IrPd3Sn4 (#6) was studied in r2SCAN (remark: metallic, and in good metals electrons carry most of the heat), where its B/G equals 2.74, its longitudinal elastic wave velocity (v_l) equals 4.11 km s⁻¹, its transverse wave speed c_T equals 2.04 km s⁻¹, its average acoustic velocity equals 2.29 km s⁻¹, its Θ_D equals 254 K and its κ_L,min equals 0.63 W/m·K.
Within r2SCAN, Ta3Nb4Rh (P4/mmm) (remark: metallic, and in good metals electrons carry most of the heat) is found to have a B/G of 4.07, a longitudinal elastic wave velocity (v_l) of 4.69 km s⁻¹, a transverse wave speed c_T of 2.02 km s⁻¹, an average acoustic velocity of 2.28 km s⁻¹, a Θ_D of 262 K and a κ_L,min of 0.72 W/m·K.
Within r²SCAN+U, Cu2Fe3Nb(PO4)6 (P1) is found to have a B/G of 2.65, a longitudinal elastic wave velocity (v_l) of 7.12 km s⁻¹, a transverse wave speed c_T of 3.57 km s⁻¹, an average acoustic velocity of 4.00 km s⁻¹, a Θ_D of 517 K and a κ_L,min of 1.5 W/m·K.
Within r2SCAN, full-Heusler Ir2MnAl (remark: metallic, and in good metals electrons carry most of the heat) is found to have a B/G of 2.14, a longitudinal elastic wave velocity (v_l) of 5.22 km s⁻¹, a transverse wave speed c_T of 2.80 km s⁻¹, an average acoustic velocity of 3.13 km s⁻¹, a Θ_D of 389 K and a κ_L,min of 1.1 W/m·K.
Within r²SCAN+rVV10, YbMn2Sb2 (#164) is found to have a B/G of 1.74, a longitudinal elastic wave velocity (v_l) of 3.60 km s⁻¹, a transverse wave speed c_T of 2.05 km s⁻¹, an average acoustic velocity of 2.28 km s⁻¹, a Θ_D of 232 K and a κ_L,min of 0.50 W/m·K.
Mg5PtAg4 (#123) was studied in r2SCAN (remark: metallic, and in good metals electrons carry most of the heat), where its B/G equals 2.62, its longitudinal elastic wave velocity (v_l) equals 4.08 km s⁻¹, its transverse wave speed c_T equals 2.05 km s⁻¹, its average acoustic velocity equals 2.30 km s⁻¹, its Θ_D equals 264 K and its κ_L,min equals 0.67 W/m·K.
Within r2SCAN, VPt9In2 (#123) (remark: metallic, and in good metals electrons carry most of the heat) is found to have a B/G of 2.91, a longitudinal elastic wave velocity (v_l) of 4.32 km s⁻¹, a transverse wave speed c_T of 2.10 km s⁻¹, an average acoustic velocity of 2.35 km s⁻¹, a Θ_D of 280 K and a κ_L,min of 0.76 W/m·K.
Within r²SCAN+rVV10, δ-cesium lead iodide (#62) is found to have a B/G of 2.04, a longitudinal elastic wave velocity (v_l) of 2.21 km s⁻¹, a transverse wave speed c_T of 1.20 km s⁻¹, an average acoustic velocity of 1.34 km s⁻¹, a Θ_D of 113 K and a κ_L,min of 0.20 W/m·K.
Within r2SCAN, BaP10 (#36) is found to have a B/G of 1.43, a longitudinal elastic wave velocity (v_l) of 4.44 km s⁻¹, a transverse wave speed c_T of 2.67 km s⁻¹, an average acoustic velocity of 2.95 km s⁻¹, a Θ_D of 309 K and a κ_L,min of 0.67 W/m·K.
Within r2SCAN, Sr3Pd2Au2Si4 (#71) (remark: metallic, and in good metals electrons carry most of the heat) is found to have a B/G of 2.24, a longitudinal elastic wave velocity (v_l) of 4.39 km s⁻¹, a transverse wave speed c_T of 2.32 km s⁻¹, an average acoustic velocity of 2.60 km s⁻¹, a Θ_D of 278 K and a κ_L,min of 0.65 W/m·K.
CaCu3O4 (#223) was studied in r2SCAN, where its B/G equals 2.38, its longitudinal elastic wave velocity (v_l) equals 6.76 km s⁻¹, its transverse wave speed c_T equals 3.51 km s⁻¹, its average acoustic velocity equals 3.93 km s⁻¹, its Θ_D equals 532 K and its κ_L,min equals 1.6 W/m·K.
Within r2SCAN, MgCu3Al2 (#123) (remark: metallic, and in good metals electrons carry most of the heat) is found to have a B/G of 2.29, a longitudinal elastic wave velocity (v_l) of 5.60 km s⁻¹, a transverse wave speed c_T of 2.94 km s⁻¹, an average acoustic velocity of 3.29 km s⁻¹, a Θ_D of 410 K and a κ_L,min of 1.1 W/m·K.